Ba₂LaLuPd₄P₄ (space group No. 12) was studied in DFT-r2SCAN, where its average distance between La and its 12 nearest neighbours equals 3.113 Å and its average distance between Lu and its 12 nearest neighbours equals 3.063 Å.